hexagonal GdSiB (#187)
functional: GGA-PBE
mean atomic volume: 15 Å3/atom

triclinic BiMnVO₅ (#2)
functional: r2SCAN+U+rVV10
max. atomic moment: 4.16 μB
volume magnetization μ0M: 0.00 T
energetic preference for ferromagnetism over the lowest-lying alternative ordering: -1 meV per magnetic atom

rhombohedral TlB₂F₇ (#166)
functional: the Bethe-Salpeter equation (on r2SCAN's bands)
BSE binding energy of the lowest singlet exciton: 2.491 eV
energy offset ΔE of the lowest optically bright exciton from the lowest singlet state: 0.000 meV
energy difference ΔE between the first non-dark singlet state and the lowest singlet state: 0.000 meV
total oscillator strength per unit volume of the lowest-energy bright exciton: 5.23 per nm³
first bright exciton's oscillator strength in its most strongly absorbed polarisation: 15.7 per nm³
E(S1) − E(T1): 2111.1 meV

rhombohedral CsTcCl₆ (#148)
functional: r2SCAN+rVV10
crystal density: 3.46 g/cm^3
E_coh per atom: 3.24 eV per atom
total density of states (TDOS) at EF: 0.421 per eV per atom

LiMg2IO6 (R3)
functional: GGA-PBE
formation energy from the elements: -1.6 eV per atom

VCl4 (P-43m)
functional: r2SCAN+rVV10
max. atomic moment: 0.86 μB
volume magnetization μ0M: 0.00 T
energetic preference for ferromagnetism over the lowest-lying alternative ordering: -8 meV per magnetic atom

tetragonal YNpCN (#129)
functional: r²SCAN
mean atomic volume: 15 Å3/atom

tetragonal Mn₂RuGe (#123)
functional: r²SCAN
max. atomic moment: 3.59 μB
volume magnetization μ0M: 0.00 T
magnitude of the spin polarisation P at the Fermi energy: 0.0 %
energetic preference for ferromagnetism over the lowest-lying alternative ordering: -93 meV per magnetic atom

tetragonal Lu₂HfO₄Br₂ (#139)
functional: GGA-PBE
mean atomic volume: 19 Å3/atom

monoclinic Na₄EuSi₂S₆ (#12)
functional: GGA-PBE
max. atomic moment: 6.80 μB
volume magnetization μ0M: 0.28 T
energetic preference for ferromagnetism over the lowest-lying alternative ordering: 0.0 meV per magnetic atom

orthorhombic chromium orthovanadate (#63)
functional: r²SCAN
crystal density: 4.04 g/cm^3
E_hull (compound itself excluded from the hull): -4 meV per atom
E_coh per atom: 5.75 eV per atom

GdRe2 (P63/mmc)
functional: r²SCAN
B0: 207 GPa

tetragonal TlLaTiO₄ (#129)
functional: r²SCAN
formation energy from the elements: -2.9 eV per atom

orthorhombic LaYSc₂O₆ (#26)
functional: r²SCAN
magnetic moment per atom: 0.0 μB per atom

spinel magnesium indium selenide
functional: r2SCAN+rVV10
magnetic moment per atom: 0.0 μB per atom

Ta2Mo3 (I4/mmm), no spin
functional: r2SCAN+rVV10
mean atomic volume: 16 Å3/atom

chalcopyrite ZnSiAs2 (I-42d)
functional: GGA-PBEsol
formation energy from the elements: -0.2 eV per atom
measured: formation enthalpy -92.9 kJ/mol

tetragonal CsAlF₄ (cesium tetrafluoroaluminate) (#125)
functional: GGA-PBE
magnetic moment per atom: 0.0 μB per atom

orthorhombic Ni(OH)₂ (nickel(II) hydroxide) (#31)
functional: a study of an altermagnet's splitting in HSE06 (with r2SCAN's k-mesh correction)
remark: from a coarse k-mesh
HSE06 mean altermagnetic band splitting: 0.078 eV

Ca2PbIrO6 (P21)
functional: HSE06
mean atomic volume: 13 Å3/atom

trigonal Li₆OS₂ (#164)
functional: GGA-PBE
magnetic moment per atom: 0.0 μB per atom

cubic Mg₂GeO₄ (magnesium orthogermanate) (#227)
functional: r²SCAN
crystal density: 4.39 g/cm^3
E_hull (compound itself excluded from the hull): -18 meV per atom
E_coh per atom: 5.23 eV per atom
measured: density 4.38 g/cm³ (spinel)

NpPt15Al4 (P4/m)
functional: r²SCAN
formation energy from the elements: -0.7 eV per atom

orthorhombic LaYAl₂O₆ (#44)
functional: HSE06
theoretical energy gap: 5.8 eV